Simulation summary

| formula | space group | case | functional | remark | result |
|---|---|---|---|---|---|
| Pb2ZnS3 | #12 | - | GGA-PBEsol | doubtful | one-third of the trace of the high-frequency dielectric tensor 14.45; n_avg (long-wavelength limit, mean over directions) 3.801 |
| RaAu2Br6 | Immm | - | GGA-PBEsol | - | E_f -0.92 eV/atom |
| AuAg | #187 | - | rev-vdW-DF2 | - | minimum optical phonon frequency ω_min at the Γ point (imaginary modes negative) 117.0 cm-1 |
| TiVMo2O6 | #146 | biaxial ε∥ = +1.2%, (0001) plane | GAM | - | calculated energy gap 0.00 eV |
| Cd5STe4 | I-4 | +2.25% shear strain between [001] and [110] | r²SCAN | without LO-TO splitting | highest-frequency Γ mode without LO–TO splitting 252 cm-1 |
| SrMgNiGa | #160 | - | GGA-PBEsol | - | product of resistivity and electron mean free path, averaged over directions 14.80 10⁻¹⁶ Ω m²; product of resistivity and electron mean free path in the ab plane 11.25 10⁻¹⁶ Ω m²; bulk resistivity × MFP, c direction 40.27 10⁻¹⁶ Ω m²; Poisson's ratio from the Hill-averaged bulk and shear moduli 0.272; longitudinal acoustic velocity (polycrystalline average) 4.118 km/s; polycrystalline transverse sound velocity 2.304 km/s |
| Hf2ZrNbN4 | #156 | - | rev-vdW-DF2 | - | electronic density of states near the Fermi level (within about 0.2 eV) 0.346 states/eV per atom |
| Ga2TeSH2 | P1 | - | r2SCAN+D3(BJ) | - | average distance between Te and its 3 nearest neighbours 2.633 Å |